Sr<sub>7</sub>Cu<sub>4</sub>S<sub>4</sub> (P-3m1), (0001) surface; DFT-PBE; surface energy: 0.2 J/m2
Nd<sub>2</sub>BeTiO<sub>6</sub> (R-3), (0001) surface, alt. termination; DFT-r2SCAN (remark: may be polar); surface energy: 1.6 J/m2
NiPtGe (P4/nmm), (110) surface, nonmagnetic calculation; DFT-r2SCAN; surface energy: 1.4 J/m2
BaAu<sub>5</sub> (P6/mmm), (20-21) surface; DFT-r2SCAN; surface energy: 0.8 J/m2
CsAu<sub>2</sub>Ge<sub>2</sub> (Cmcm), (001) surface; DFT-PBE; surface energy: 0.2 J/m2
IrPtSi (Pnma), (112) surface; DFT-r2SCAN; surface energy: 1.7 J/m2
Th<sub>3</sub>AsO<sub>5</sub> (C2/m), (001) surface; r2SCAN+rVV10; surface energy: 1.5 J/m2
KRhIn<sub>3</sub> (Pm-3m), (100) surface; DFT-r2SCAN; surface energy: 0.5 J/m2
Pb<sub>2</sub>HgO<sub>2</sub>Cl<sub>2</sub> (C2/m), (001) surface; optB86b-vdW; surface energy: 0.2 J/m2
α-Ta2C (P-3m1), (01-11) surface; DFT-PBE; surface energy: 2.5 J/m2
KTh<sub>2</sub>Si<sub>6</sub> (P6/mmm), (0001) surface, alt. termination; DFT-PBE; surface energy: 0.5 J/m2
Th<sub>2</sub>Sn (I4/mcm), (112) surface; DFT-PBE; surface energy: 1.1 J/m2
ordered GeTe<sub>0.5</sub>S<sub>1.5</sub> (C2), (001) surface, alt. termination; r2SCAN+rVV10 (remark: perhaps lowered by a distortion); surface energy: 0.6 J/m2
Ir<sub>5</sub>In<sub>2</sub>Ga<sub>4</sub> (I4/mmm), (001) surface; DFT-r2SCAN; surface energy: 0.5 J/m2
AlB2-type uranium disilicide, (10-10) surface; DFT-PBE; surface energy: 1.3 J/m2
CaPt<sub>2</sub>Ge<sub>2</sub> (I4/mmm), (001) surface; r2SCAN+rVV10; surface energy: 1.2 J/m2